Computed values

[PBEsol with a finer k-mesh on r²SCAN+rVV10 geometries] MFM capacitor at V = 0 (film: Pca21 Hf₀.₅Zr₀.₅O₂ (001), both electrodes: TiN (111) with Ti termination), 8 cation planes thick, ordered alloy, rock-salt TiN strained to fit the film, abrupt single-domain model, polarization counted from cubic fluorite, with 1/2 O removed and 1/2 N added for each outermost cation at its top interface, at the top electrode (remark: the same calculation in r2SCAN+rVV10 missed its lab check; includes any change in the interface's bonding): change in the electron barrier on polarization switching (pointing away from the electrode minus toward it) = 0.54 eV
[r²SCAN on HSE06 geometries] monoclinic HfO₂ (P2₁/c), silicon-lutetium pair (Si_Hf–Lu_Hf), charge 0, spin 1/2, about C1 symmetry, nucleus: Hf with 7 O at 2.02 to 2.27 Å, 2.12 Å from the atom with the most spin (remark: a lower, rearranged state exists; the isotropic part lacks core polarization): isotropic ¹⁷⁷Hf hyperfine coupling a = -19.3 MHz, axial ¹⁷⁷Hf hyperfine coupling b (A∥ = a + 2b) = 0.72 MHz
[rev-vdW-DF2] outward diffusion of F at the Ni/Si-terminated NiSi(010) surface, axes b < a < c, the most weakly bound atom of an adsorbed layer of 5.2 F atoms/nm² (3 per cell), with the others left on the surface, from its most stable site up to 2.15 Å deep to that on the surface (remark: not checked against measurements; a host atom moved far off its site; metastable, as a structure with a displaced host atom lies lower; the saddle leads to a state with a displaced host atom; not the effective barrier, as the route passes a lower minimum that would trap the atom): energy of the saddle point relative to the starting site (without zero-point energy) = 0.09 eV
[HSE06 on r²SCAN geometries] amorphous In-Ga-Zn-O (In:Ga:Zn = 3:2:1), O atom (bonded to 3 In and 1 Ga; 3.00 Å from the defect) at an O vacancy holding one H (charge +1; as H on metal; the missing O was bonded to 1 In, 2 Ga and 1 Zn; nearest metals Ga at 1.9 Å, In at 2.4 Å, Zn at 2.5 Å, Ga at 2.6 Å and Ga at 3.5 Å) (remark: such values missed their lab check; a learned potential made the glass): quadrupole coupling C_Q of ¹⁷O = 2.75 MHz
[RPBE//r²SCAN+rVV10] diamond(111), with one H on each top C atom, etch step (*C)3CH + F(g) → (*C)3C• + HF(g) (F• taking H), 0.88 nm² cell (remark: not checked against measurements; its electronic state is in doubt; the gas has taken charge in one state, which semilocal DFT tends to put too low): adsorption energy before reaction (negative if bound) = -1.67 eV
[r²SCAN+rVV10] single layer of Al₂O₃ adopting an α-In₂Se₃-type lattice, coherent polarization switching at fixed lattice, from fourfold-coordinated metal at the bottom and sixfold at the top, s = path length over all atoms (remark: not checked against measurements): height of the middle anion above the metals' mean at s = 1.89 Å = 0.00 Å
[ωB97M-V/SMD//B3LYP-D4] wet-etch step in which aqueous F⁻ breaks the Sc-N bond of the ScN cluster model ScCl₂(H₂O)-NHSc(OH)₂(H₂O), 3 additional explicit H₂O, etchant at 1 mol L⁻¹, path starting with binding of the new group at the metal center (remark: this method missed its lab check; includes the metal's uptake of water; the metal may hold too few waters; forms with a further bridge, which can be much lower, were left out): Gibbs energy of the reactant complex relative to the separated reactants (25 °C) = -86.4 kJ/mol, Gibbs energy of the first transition state relative to the separated reactants (Sc-F forms, 25 °C) = -62.1 kJ/mol, Gibbs energy of the intermediate relative to the separated reactants (with the bond whole and a new group other than water on the metal, 25 °C) = -119.9 kJ/mol, Gibbs energy of the second transition state relative to the separated reactants (Sc-N breaks and H transfer, 25 °C) = -56.6 kJ/mol, Gibbs energy of the product complex relative to the separated reactants (25 °C) = -170.3 kJ/mol
[DFT (LDA)] perovskite-type BaTiO₃ co-doped on the Ba sublattice with 1 Bi and 1 Na per 8 formula units, lowest-energy configuration found, zero stress, space group P4mm, pseudocubic axes with a ≤ b ≤ c (remark: not checked against measurements; functionals give different space groups): lattice constant a = 3.902 Å, lattice constant b = 3.902 Å, lattice constant c = 3.998 Å, volume per formula unit = 60.87 Å³, mean bond angle at the anions that join octahedra = 171.5 degrees
[ωB97X-D3(BJ)] gas-phase adduct of MoO₂(CH₃O)Br with CH₃OH preceding protonolysis to MoO₂(CH₃O)₂ and HBr, 2S+1 = 1: H-Br distance (bond that the reaction forms) = 2.67 Å, H-Br Mayer bond order (bond that the reaction forms) = 0.00
[binary-encounter-Bethe (BEB) theory on G0W0 levels//ωB97X-D3(BJ)] gaseous MoCl3(OEt), name: trichloro(ethoxo)molybdenum (remark: not checked against measurements): electron-impact ionization rate coefficient (Maxwellian electrons, kT = 2 eV) = 5.2e-16 m³/s, electron-impact ionization rate coefficient (Maxwellian electrons, kT = 3 eV) = 4.4e-15 m³/s, electron-impact ionization rate coefficient (Maxwellian electrons, kT = 5 eV) = 3e-14 m³/s, electron-impact ionization rate coefficient (Maxwellian electrons, kT = 10 eV) = 1.6e-13 m³/s
[r²SCAN+rVV10] a-SiBCN containing 8 at.% H (Si₂₈B₂₄N₅₄C₈H₁₀ cell), reaction Si-N + CH3OH → Si-OCH3 + H-N of one molecule with one Si-N bond, product of attack at the Si of one SiN4 unit, on a typical 1.79 Å bond whose leaving N was shared by 3 Si at 114° and 132° to it (remark: the glass is a bond-switching model; other bonds change too; the attacked bond doesn't fully break): distance from the attacked Si to the leaving N = 2.02 Å, distance from the attacked Si to the molecule's O = 1.89 Å, distance from the molecule's O to the transferred H = 3.79 Å, distance from the leaving N to the transferred H = 1.03 Å
[optB88-vdW on rev-vdW-DF2 geometries] clean AlN(10-10) surface, ordered monolayer of the amine C12H27N (R-NH2 → RNH2*, R = dodecyl) (remark: this kind of calculation missed its lab check; at one density or more, protons moved, so the layer isn't quite the equation's product): packing density with the lowest energy per molecule (out of 2.59, 3.24 and 4.32) = 2.59 molecules/nm²
[LAK on r²SCAN geometries] amorphous indium zinc oxide with an atomic In:Zn ratio of 1:2, O atom (of a hydroxyl; neighbours Zn at 1.92 Å (which has 4 O), In at 2.14 Å (4 O); H at 0.984 Å; 0.98 Å from the defect) at interstitial H (charge -1; as a hydroxyl; nearest metals Zn at 2.4 Å, Zn at 2.4 Å, In at 2.6 Å, In at 2.7 Å and Zn at 2.7 Å) (remark: such values missed their lab check; a learned potential made the glass; it may ionize in a larger cell; metals trap two of the electrons, and in HSE06 such forms are almost never as stable as charge +1; includes a lasting rearrangement of the glass; the sign means little, as η is near 1): quadrupole coupling C_Q of ¹⁷O = -5.56 MHz, field-gradient asymmetry η = 0.76
[DFT-HSE06] α-quartz O₂Si (P3₂21), sodium-sulfur pair (Naᵢ–S_O), most stable configuration of each charge state (remark: the supercell may bias an open shell's anisotropy; depends on the cell's size; not checked against measurements): transition level above the valence band top at a hydrostatic volume change of -1.5% (0/-1) = 5.512 eV, transition level above the valence band top at a hydrostatic volume change of +1.5% (0/-1) = 5.483 eV, transition level above the valence band top at +2% biaxial strain in the (001) plane (0/-1) = 5.490 eV, transition level above the valence band top at -1% strain under uniaxial stress along [100] in the most favourable orientation (0/-1) = 5.492 eV, transition level above the valence band top at +1% strain under uniaxial stress along [100] in the most favourable orientation (0/-1) = 5.509 eV
[r²SCAN+rVV10] wurtzite Al₀.₆₇Sc₀.₃₃N(0001) thin-film capacitor with its top and bottom Pt(111) electrodes shorted together, 8 cation planes thick, ordered alloy with zigzag chains of the rarer cation, fcc Pt strained to fit the film, single domain, with 1/3 O added for each outermost cation at its top interface, polarized away from the top interface (remark: the same calculation in HSE06 missed its lab check; an interface reacted): electron barrier (interface that the polarization points away from) = 1.51 eV, electron barrier (interface that the polarization points toward) = 2.23 eV, hole barrier (interface that the polarization points away from) = 1.90 eV, hole barrier (interface that the polarization points toward) = 1.19 eV
[DFT-r2SCAN] one extra Y atom in amorphous SiC:H containing 42% H, EF at midgap (remark: not checked against measurements; the glass is a bond-switching model): most stable charge state = 1 e
[HSE06 ΔSCF on r²SCAN geometries] amorphous In-Ga-Zn-O (In:Ga:Zn = 1:1:2), metal with a share of the trapped electrons at an O vacancy holding one H (charge -1; with two electrons trapped on metals) (remark: not checked against measurements; a learned potential made the glass; without the cell's charged background, about 0.2 eV higher per unit of positive charge; most sites may ionize in a larger cell; some sites include a lasting rearrangement of the glass; most sites are probably less stable than at charge +1): core-level Zn 2p binding-energy shift (relative to its element's mean in the defect-free film, mean over 14 sites where that is Zn) = -0.06 eV, core-level Zn 2p binding-energy shift (relative to its element's mean in the defect-free film, lowest of 14 sites where that is Zn) = -0.49 eV, core-level Zn 2p binding-energy shift (relative to its element's mean in the defect-free film, highest of 14 sites where that is Zn) = 0.62 eV
[DFT-r2SCAN] CSi (P6₃mc), Si-site Sc impurity at the basal 90° Shockley partial dislocation with C core, 4H polytype, Burgers vector 1/3⟨1-100⟩, line along ⟨11-20⟩, glide plane (0001), core structure: glide set, with the double-period reconstruction, one defect per 12.3 Å of line (remark: this method missed its lab check in Si): binding energy to the dislocation (positive if they attract, Fermi level 0.48 eV above the valence band) = 1.57 eV, binding energy to the dislocation (positive if they attract, Fermi level 2.4 eV above the valence band) = 1.21 eV
[r²SCAN+rVV10] Si0.5Ge0.5(100)-(2×1), with one F on each dimer atom, etch step F2(g) → F (on a further Ge) + F (on the site's neighbour Ge and a further Si), with the surface's Ge-Si parted (the first reaction of F2 near the Ge-Ge back bond of (*Ge)(*Si)(*SiF)GeF), near the site: one Ge that starts bonded to Si at 2.37, Ge at 2.43, Ge at 2.45 and Ge at 2.45 Å, 1.22 nm² cell (remark: one random arrangement of the alloy): zero-point correction to the adsorption energy before reaction = 0.03 eV, zero-point correction to the reaction energy (from the separated reactants to the product) = 0.04 eV
[RPBE//r²SCAN+rVV10] amorphous GaF3, ligand transfer F* + SiCl2(CH3)2 → Cl* + SiFCl(CH3)2, which hands Cl to a top Ga atom (originally bonded to 5 F), 1.39 nm² cell (remark: not checked against measurements; one site of one small amorphous model): energy of the most strongly bound state found (relative to the separated reactants) = -0.54 eV, reaction energy (from the most strongly bound state found to the separated products) = -0.20 eV
[transition-state theory on RPBE//r²SCAN+rVV10] Si(100)-(2×1):OH,H (1 OH + 1 H per dimer, all OH on one side of the row), reaction O-H* + O-AlMe(OiPr)* → (O)2Al(OiPr)* + CH4 (later ligand exchange; following O-H* + AlMe2(OiPr) → O-AlMe(OiPr)* + CH4; the grafted Al is bonded to one O and one OH of the surface), simulation box cross-sectional area: 1.18 nm2 (remark: r2SCAN+rVV10 missed its lab check on barriers): log10 of the rate constant of crossing the barrier in s⁻¹ (100 °C) = 4.1, log10 of the rate constant of crossing the barrier in s⁻¹ (200 °C) = 5.9, log10 of the rate constant of crossing the barrier in s⁻¹ (300 °C) = 7.1, log10 of the rate constant of crossing the barrier in s⁻¹ (400 °C) = 7.9
[r²SCAN-D4/SMD//B3LYP-D4] cleavage of the Ga–As bond by aqueous OH⁻ in the Ga(OH)₂(H₂O)-AsH₂ cluster model of GaAs, no additional explicit H2O molecules, 1 mol/L etchant, hydrolytic route (remark: this method missed its lab check; the metal has fewer neighbors than in many solids, so may react far more easily than its film; the metal may hold too few waters; with so few waters the barrier may be far off; ωB97M-V's barriers on metals are below measured ones): log10 of the Eyring rate per bond in s⁻¹ (25 °C, 1 mol/L of etchant) = -3.8
[CCSD(T)//ωB97X-D3(BJ)] gas-phase dissociative electron attachment e⁻ + Te(NH2)(NEt2) → Te(NH2) + NEt2⁻ (remark: not checked against measurements): thermochemical threshold energy at 0 K = 1.17 eV
[DFT-HSE06] Cu_Ga near the a-Al₂O₃/a-InGaZnO₄ interface, a-InGaZnO₄ side, 0.5 Å from interface 2, site with 5 O nearest neighbors (remark: one site in one model): net spin moment (charge state 0) = 0.00 μB, length of the Cu atom's shortest bond, to O (charge state 0) = 1.776 Å, intrinsic atomic orbital (IAO) charge of the Cu atom (charge state 0) = 1.42 e